DFT results

compound & space group & case & method & remark & result \\
\hline
HfZrO$_{4}$ (hafnium zirconate) & Pc, No. 7 & Mn$_\text{Hf}$, polar orthorhombic phase, Hf and Zr in alternate (001) planes, charge +1, spin 2, about C1 symmetry, nucleus: O with 1 Mn at 1.88 Å, 1 Hf at 2.14 Å and 2 Zr at 2.15 to 2.33 Å, 1.88 Å from the atom with the most spin & HSE06 & a state with opposed spins is lower; the ground state is unsure & integrated p spin density inside the atomic PAW sphere -0.041 electrons \\
glassy GeSe$_{2}$ & - & reaction Ge-Se + NH3 → Ge-NH2 + H-Se of one molecule with one Ge-Se bond, lowest value found among bonds of this type & PBE0-D3(BJ) on r2SCAN+rVV10 geometries & the same calculation in r2SCAN+rVV10 missed its lab check on reaction energies; a learned potential made the glass & reaction energy relative to the gas-phase molecule and the pristine glass (negative = exothermic) 0.00 eV \\
wurtzite gallium(III) nitride & - & V$_\text{N}$–Be$_\text{Ga}$ complex, charge +1, spin 1/2, about C3v symmetry, nucleus: Ga with 4 N at 1.93 to 1.98 Å, 3.08 Å from the atom with the most spin, mean of 6 alike & r2SCAN on HSE06 geometries & this charge is never the stable one; rough, as it's sensitive to the k-mesh; the isotropic part lacks core polarization; in a test radical the isotropic part was over 25% off the all-electron value & A$_{iso}$(⁶⁹Ga) 27.8 MHz; dipolar hyperfine coupling T(⁶⁹Ga) (A∥ = A$_{iso}$ + 2T) 1.56 MHz \\
In-Ga-O in the amorphous phase (In:Ga at. ratio 2:1) & - & H atom (of a hydroxyl; nearest O at 0.983 and 1.82 Å; its O has Ga at 1.93 Å (which has 5 O), In at 2.21 Å (6 O), Ga at 2.34 Å (5 O)) at interstitial H (charge +1; as a hydroxyl; nearest metals Ga at 2.4 Å, In at 2.6 Å, Ga at 2.8 Å, Ga at 2.9 Å and In at 3.0 Å) & r²SCAN & such values missed their lab check, which had only other elements; a learned potential made the glass & C_Q (e²qQ/h) of ²H 0.237 MHz; asymmetry parameter η of the electric field gradient tensor 0.09 \\
gaseous Cu(MeCp)2 & - & name: bis(methylcyclopentadienyl)copper & ωB97X-D3(BJ) & - & min. Cu-C distance (centre to ligand) 2.053 Å; longest Cu–C distance from the central atom to a ligand 2.918 Å; MeCp-Cu-MeCp angle 147 degrees \\
alpha-Al2O3 & R-3c & Hf on Al's site next to Hf on Al's site, in its lowest form at each charge & r²SCAN & the spin is unsure; its two charges lie on unlike sites or axes; not checked against measurements & trap level E$_{t}$ − E$_{v}$ (+/0) 5.28 eV; pressure coefficient of the (+1/0) transition level relative to the valence band maximum 13 meV/GPa; pressure coefficient of E$_{C}$ − ε(+1/0) 37 meV/GPa \\
hexagonal 2H-MoTe$_{2}$ (P63/mmc) with Te sites 1% occupied by I (2.6×10²⁰ dopants/cm³) & - & periodically doped bulk layered solid, neutral dopants, cell held at the pristine r2SCAN+rVV10 size and shape, no spin-orbit interaction & r2SCAN on r2SCAN+rVV10 geometries & the same calculation in HSE06 missed its lab check; the sampled k-points may miss some valleys & optical (conductivity) effective mass of electrons 0.570 m₀; plasma energy E$_{p}$ without background dielectric screening 0.792 eV \\
glassy ZnSnO$_{3}$ & - & reaction Sn-O + H2 → Sn-H + H-O of one molecule with one Sn-O bond, for one 1.96 Å bond chosen for a low-energy transition state, attacked Sn bonded to 5 O, leaving O bonded to 2 Zn and 1 Sn at 104° and 124° to that bond & r2SCAN+rVV10 & not checked against measurements; a learned potential made the glass; the search is unsure in glasses with a metal; the energy may include a settling of the glass & energy of the unreacted molecule adjacent to the bond vs. the isolated molecule and guest-free glass 0.66 eV \\
Ga-Zn-O in the amorphous phase (Ga:Zn at. ratio 1:1) & - & O atom (bonded to 2 Ga and 1 Zn at 1.82 to 2.03 Å), pristine, quenched model 7 & HSE06 on r2SCAN geometries & such values missed their lab check; a learned potential made the glass & ¹⁷O quadrupolar coupling constant C_Q 5.93 MHz \\
hydroxylated α-cristobalite SiO$_{2}$(101) (single silanols, 4.9 OH/nm²) & - & band of the O-H stretch of weakly hydrogen-bonded OH bonded to Si (one mode per cell) at the reacting site before the step O-HfCl3* + tBuOH → O-HfCl2(OtBu)* + HCl (earlier: HfCl4 binds at O-H and loses Cl as HCl), 1.6 nm² surface cell & PBEsol & not checked against measurements & IR intensity per cell with the field normal to the surface 1.2 km/mol \\
β-Ga2O3 & C2/m & Li on Ga's site next to Li on Ga's site, charge -1, spin 1/2, on the Ga site with 4 O at a mean 1.84 Å and the Ga site with 4 O at a mean 1.84 Å, about C2 symmetry, nucleus: Ga with 4 O at 1.83 to 1.86 Å, 1.84 Å from the atom with the most spin, mean of 2 alike & HSE06 & the isotropic part lacks core polarization & gallium-69 hyperfine parameter along the principal axis of weakest coupling -63.6 MHz; intermediate-magnitude principal value of the ⁶⁹Ga hyperfine tensor -66.8 MHz; ⁶⁹Ga A-tensor eigenvalue of largest magnitude -67.8 MHz \\
InAs & F-43m & in shear on (110) along [1-10], other stresses relaxed & r²SCAN & on a k-mesh that may miss the band edges & computed energy gap E$_{g}$ at a shearing strain of 17.5% 0.13 eV; computed energy gap E$_{g}$ at a shearing strain of 21% 0.12 eV; computed energy gap E$_{g}$ at a shearing strain of 24.5% 0.11 eV; computed energy gap E$_{g}$ at a shearing strain of 28% 0.11 eV; computed energy gap E$_{g}$ at a shearing strain of 31.5% 0.00 eV; computed energy gap E$_{g}$ at a shearing strain of 35% 0.00 eV \\
amorphous InGaZnO_x (In/Ga/Zn molar ratio 2/1/2) & - & Zn atom (bonded to 4 O; 3.80 Å from the defect) at interstitial H (charge -1; as H on metal; nearest metals Zn at 1.6 Å, In at 1.9 Å, Ga at 3.4 Å, Zn at 3.5 Å and Zn at 3.5 Å) & r²SCAN & not checked against measurements; a learned potential made the glass; usually not the lowest form at this charge; without the cell's charged background, about 0.2 eV higher per unit of positive charge; with the core hole its sign may differ & Zn 1s XPS binding energy shift (initial-state approximation) referenced to the mean of all Zn sites in the defect-free film 0.16 eV; Zn 1s BE shift (initial state only, same atom, defective minus pristine) -0.01 eV \\
wurtzite AlN & P63mc & Hf on Al's site next to Ti on Al's site, charge 0, spin 1, about C1 symmetry, nucleus: Al with 4 N at 1.87 to 1.90 Å, 5.32 Å from the atom with the most spin & HSE06 & - & ²⁷Al nuclear quadrupole coupling constant (NQCC) -2.98 MHz; η$_{Q}$ 0.40; Voronoi spin population of the atom 0.005 electrons; s-orbital spin population in the atom's PAW sphere 0.002 electrons; integrated p spin density inside the atomic PAW sphere 0.002 electrons; atomic d spin population ρ$_{d}$ (PAW sphere) 0.001 electrons \\
a Si dangling bond (backed by two Si and one O) near the interface of HfO2/nitrided SiO2 on Si(001) & - & 0.4 Å into the Si from interface 1, the upper (001) face of Si against SiO2, total charge 0, reaction: Si• + H2 → Si-H + H & HISS & one path at one site in one model; the same calculation in HSE06 missed its lab check & energy of the separated products relative to the separated reactants 0.82 eV \\
bare Co(0001) facet & - & reaction SiH2Cl* → SiH2* + Cl* (further dissociation; following SiH2Cl2 → SiH2Cl* + Cl*; the grafted Si is bonded to three Co of the surface), 0.84 nm² supercell & transition-state theory on rev-vdW-DF2//r2SCAN+rVV10 & not checked against measurements & log₁₀ of the first-order rate constant for barrier crossing at 100 °C, in s⁻¹ 9.8; log₁₀ of the first-order rate constant for barrier crossing at 200 °C, in s⁻¹ 10.4; log₁₀ of the first-order rate constant for barrier crossing at 300 °C, in s⁻¹ 10.8; log₁₀ of the first-order rate constant for barrier crossing at 400 °C, in s⁻¹ 11.1 \\
interstitial Sn in Si-rich a-SiN:H (13 at.% H) & - & 0 charge state, average over supercells & HSE06 on r2SCAN geometries & not checked against measurements; the glass is a bond-switching model; a lower path may be missing & barrier to diffuse 10 Å from its lowest-energy site 4.64 eV \\
aminated monoclinic HfO2(001), with 3.8 bridging NH2 and 3.8 bridging OH per nm² & - & F atom (bonded to Mo; accepting an H bond from N, accepting an H bond from O; one of 4 alike) of intact adsorbed MoF6, coverage 0.95 per nm² & PBEsol ΔSCF on r2SCAN+rVV10 geometries & not checked against measurements; the surface is metastable, as it has a lower form; at best metastable, as a reacted form is lower & F 1s core-level shift (CLS) from the line of F bound to Mo in gas-phase MoF$_{6}$ -3.62 eV \\
bare (111)-oriented silver surface & - & ordered monolayer of the phosphonic acid C12H27O3P (R-PO(OH)2 → RPO3* + H2, R = dodecyl), coverage 3.47 molecules nm⁻², 1 per surface cell & rev-vdW-DF2 & this kind of calculation missed its lab check; such changes were mostly too negative & work function difference (coated minus uncoated) 0.11 eV \\
near-interfacial O vacancy in the Al$_{2}$O$_{3}$/InP(001) heterostructure (In-terminated substrate) & - & 0.1 Å into the amorphous Al2O3 from interface 1, the upper cation-terminated (001) face of InP against Al2O3, total charge 0, reaction: the O vacancy + H2 → 2 H on its cations & HSE06 & one path at one site in one model; not checked against measurements & IS energy referenced to the separated reactants, neutral site and gas-phase H$_{2}$ 0.77 eV; energy at the top of the minimum-energy path relative to the unreacted neutral site and isolated H$_{2}$ 1.76 eV \\
the reaction AlClF2* → AlF2* + Cl* on Al-terminated NiAl(100) & - & - & harmonic transition-state theory on optB88-vdW//rev-vdW-DF2 & the same calculation in rev-vdW-DF2 missed its lab check on barriers & log10 k$_{fwd}$ (s⁻¹) at 200 °C 10.2; log10 k$_{fwd}$ (s⁻¹) at 300 °C 10.8; log10 k$_{fwd}$ (s⁻¹) at 400 °C 11.1; log10 of the backward rate constant in site⁻¹ s⁻¹ at 300 °C and unit coverages 10.5; log10 of the fraction of gas-phase collisions with the surface that lead to reaction at 300 °C 0.0 \\
amorphous InGaZnO_x (In/Ga/Zn molar ratio 1/4/1) & - & O atom (bonded to 2 Ga and 1 Zn; to 1 In, 2 Ga and 1 Zn without the defect; 2.62 Å from the defect) at interstitial H (charge -1; as a hydroxyl; nearest metals Ga at 2.5 Å, Zn at 2.7 Å, In at 2.7 Å, Ga at 3.0 Å and In at 3.0 Å) & r²SCAN & not checked against measurements; a learned potential made the glass; it may ionize in a larger cell; metals trap two of the electrons, and in HSE06 such forms are almost never as stable as charge +1; includes a lasting rearrangement of the glass; without the cell's charged background, about 0.2 eV higher per unit of positive charge; with the core hole its sign may differ & O 1s XPS binding energy shift (initial-state approximation) referenced to the mean of all O sites in the defect-free film 0.09 eV; O 1s BE shift (initial state only, same atom, defective minus pristine) -0.21 eV \\
GaAl$_{7}$N$_{8}$ (gallium aluminum nitride) & Cm, No. 8 & Ir$_\text{Ga}$, alloy with ordered site occupancies & r²SCAN & the spin is unsure & no. of unpaired e⁻ (charge +2) 0.0; no. of unpaired e⁻ (charge +1) 1; no. of unpaired e⁻ (charge 0) 2; no. of unpaired e⁻ (charge -1) 3; no. of unpaired e⁻ (charge -2) 2; no. of unpaired e⁻ (charge -3) 1 \\
amorphous In-Zn oxide (In:Zn = 2:1) & - & O atom (neighbours Zn at 1.86 Å (which has 4 O), In at 2.09 Å (5 O), In at 2.09 Å (6 O)), defect-free, quenched sample 6, 1 eV broadening, energy scale calibrated to ZnO's measured peak & r2SCAN with half a core hole & not checked against measurements; a learned potential made the glass & O K-edge XANES peak height (absolute cross section, peak 1 of 3) 1.08 Mb; O K-edge XAS intensity at the top of peak 2 of 3 (as a cross section) 0.72 Mb; O K-edge XANES peak cross-section (peak 3 of 3) 0.47 Mb \\